Calculated properties

initially adsorbate-free monoclinic HfO2(-111) after uptake of 3.1 HF per nm², cell area 1.31 nm²
functional: r²SCAN+rVV10
remark: a rebuilt layer, which a real surface needn't reach
mean Bader charge before the modification (surface O bonded to 1 H of the added atoms): -1.28 e
mean Bader charge after the modification (surface O bonded to 1 H of the added atoms): -1.31 e
mean length of the intact back bonds to Hf before the modification (surface O bonded to 1 H of the added atoms): 2.021 Å
mean length of the intact back bonds to Hf after the modification (surface O bonded to 1 H of the added atoms): 2.149 Å